DFT results

[r2SCAN+rVV10] isolated Pt adatom on fully H-terminated diamond(111), one H per top C atom (remark: it has partly or wholly broken a bond of the surface): nearest H neighbor distance at the minimum-energy binding site = 1.52 Å, height above the topmost atom of the clean surface at the most stable adsorption site = 0.89 Å, Bader charge at the preferred adsorption site = -0.06 e, unsigned Hirshfeld spin moment of the adatom in its ground-state adsorption site = 0.00 Bohr magnetons